Formula	Symmetry	Case	Functional	Remark	Result
CH3C(CH)(CH2)NH2* dissociation to CH3C(C)(CH2)NH2* + H* at the (111) surface of platinum	-	-	RPBE//rev-vdW-DF2	-	forward barrier Ea,fwd, referenced to the adsorbed reactant 0.83 eV
substitutional Mn on Al sites at the Al3Sc(111)/TaN(0001) interface (WC-type TaN, N-terminated)	-	one solute atom per 0.87 nm², with TaN strained -1.6% and -1.6% to fit a 1:4 surface-cell match at 0° rotation	DFT-PBEsol	not checked against measurements; an idealized interface, with no sites tried inside the TaN	ΔE_seg for the lowest-energy segregation site, bulk Al3Sc substitutional reference (negative = attractive) -0.11 eV
the gas-phase dissociation YCl2(NEt2)⁻ (rearranged) → YCl2⁻ + NEt2	-	-	ωB97M-V//ωB97X-D3(BJ)	not checked against measurements	dissociation energy at 0 K 3.14 eV
substitutional Si on Ru sites at the RuAl(110)/TaN(0001) interface (WC-type TaN, Ta-terminated)	-	substitutional on Ru (1.5 Å from the interface plane, one solute per 1.51 nm²), 6:10 commensurate cells, misorientation 24.7°, TaN strains 1.6% and -0.5%	DFT-r2SCAN	not checked against measurements; an idealized interface, with no sites tried inside the TaN; the solute has traded sites with a host atom; the solute relaxes over 1 Å off that site	bulk-to-segregation-site energy difference for the solute, substitutional in bulk RuAl as reference (negative = exothermic segregation) -0.53 eV
the gas-phase protolysis Hf(CH3O)(OH)3 + H2O → Hf(OH)4 + CH3OH	-	-	ωB97X-D3(BJ)	-	R_Hf–O (reacting bond in reactant 1) 1.93 Å; Mayer bond index for the Hf-O bond that reacts in the first reactant 1.00; Hirshfeld atomic charge on hafnium in reactant 1 0.88 e; length of the hydrogen–oxygen bond that reacts in the second reactant 0.96 Å; H–O Mayer bond order in the second reactant (reacting bond) 1.00
a single Au adatom on Mo(110) under 3% of biaxial tension	-	-	transition-state theory on RPBE with r2SCAN+rVV10's prefactor	not checked against measurements; only a scale, as the barrier is under 3 kT	hopping rate per path in the easiest direction at 400 °C 5.1e+10 s⁻¹
the gas-phase ligand exchange ScBr3 + BCl3 → ScBr2Cl + BBrCl2	-	-	ωB97X-D3(BJ)	-	length of the newly formed Sc–Cl bond in the first product 2.26 Å; MBO(Sc–Cl) for the new bond in the first product 1.11; Hirshfeld charge of Sc in the first product 0.63 e; interatomic distance R(B-Br) of the newly created bond in the second product 1.90 Å; MBO of the newly formed B–Br bond in product 2 1.34; Hirshfeld charge at the B center of the second product 0.14 e
Ru(10-10) with 4.4 F per nm² on its terrace	-	etch step *RuF4 + *F → RuF5(g) (the Ru is an adatom, and takes F from the terrace), 0.92 nm² cell	r2SCAN+rVV10	its electronic state is in doubt; other bonds change too; r2SCAN+rVV10's magnetism here may be an artefact	QTAIM charge of the reacting F atom in the transition state -0.60 e
monoclinic Ga2O3	-	Ca_Ga–Ga_i pair, charge +1, spin 1/2, on the Ga site with 6 O at a mean 2.00 Å, about C1 symmetry, nucleus: O with 3 Ga at 1.86 to 1.99 Å, 2.96 Å from the atom with the most spin	DFT-HSE06	this charge is never the stable one	principal component of A(¹⁷O) with the smallest absolute value -73.9 MHz; oxygen-17 hyperfine interaction tensor eigenvalue with the middle absolute value -74.1 MHz; principal component of A(¹⁷O) with the largest absolute value -114 MHz; core spin-polarisation contribution to A_iso(¹⁷O) 9.90 MHz
gaseous WClBr	-	name: bromochlorotungsten	binary-encounter-Bethe (BEB) theory on G0W0 levels//ωB97X-D3(BJ)	not checked against measurements; a ground state's spin is unsure	maximum of the total ionization cross section σ_ion(E) for electron collisions 13.9 Å²; electron energy at the peak of the ionisation cross section 62 eV
GaN	-	B_Ga–Be_Ga pair, charge 0, spin 1/2, about Cs symmetry, nucleus: Ga with 4 N at 1.92 to 2.01 Å, 2.01 Å from the atom with the most spin, mean of 2 alike	r2SCAN on HSE06 geometries	-	⁶⁹Ga quadrupole coupling constant 19.2 MHz; spin-up minus spin-down electron count in the atom's Voronoi cell -0.008 electrons
conversion of [Ge(OH)6]²⁻ and C6H6O to [Ge(C6H5O)(OH)5]²⁻ and H2O in the aqueous phase	-	ligand, in any protonation state: phenolate	ωB97M-V/SMD//B3LYP-D4 with 12 explicit outer waters	not checked against measurements, and ωB97M-V/SMD's mean absolute error on binding constants is 2.5 log units	common logarithm of the reaction equilibrium constant at 25 °C 2.0; ΔG° of reaction at 25 °C -11.4 kJ mol⁻¹
amorphous indium tin oxide (In:Sn = 5:1 in atomic ratio) with interstitial hydrogen	-	q = +1, hydroxyl site: O coordinated by In (2.10 Å), In (2.33 Å), next O 2.17 Å away from H	DFT-r2SCAN	a learned potential made the glass; this method's wavenumbers just missed their lab check	harmonic O-H stretching frequency 3647 cm^-1; bond length d(O-H) 0.971 Å; net Bader charge of H 0.58 e
rutile SnO2	P4_2/mnm, #136	Tc_Sn, charge +1, spin 1, about C2h symmetry, nucleus: O with 1 Tc at 1.95 Å and 2 Sn at 2.14 Å, 1.95 Å from the atom with the most spin, mean of 2 alike	DFT-HSE06	-	¹⁷O hyperfine coupling (Axx + Ayy + Azz)/3 2.88 MHz; anisotropic ¹⁷O hyperfine coupling constant b (A∥ = a + 2b) -3.45 MHz; ¹⁷O quadrupolar coupling constant CQ 3.55 MHz; EFG asymmetry parameter η 0.60; spin-up minus spin-down electron count in the atom's Voronoi cell 0.005 electrons; local s-channel spin population (PAW-sphere projection) -0.001 electrons
RuTi	Pm-3m, #221	Y impurity, chemical potentials bounded by the elemental phases or spontaneous vacancy formation, competing compounds not considered	optB86b-vdW on r2SCAN geometries	the same calculation in r2SCAN missed its lab check; may not be converged with the cell's size; this route is in doubt	equilibrium activation energy for diffusion by the Ru vacancy mechanism, relative to its most stable site (Ru-rich limit) 9.91 eV; equilibrium activation energy for diffusion by the Ru vacancy mechanism, relative to its most stable site (Ti-rich limit) 5.32 eV
amorphous In-Ga-Zn oxide (In:Ga:Zn = 2:1:3)	-	O atom (bonded to 2 In and 1 Zn at 1.88 to 2.09 Å), defect-free, quenched sample 7	r2SCAN with semicore states	such values missed their lab check; a learned potential made the glass	¹⁷O NMR quadrupolar coupling parameter C_Q 4.34 MHz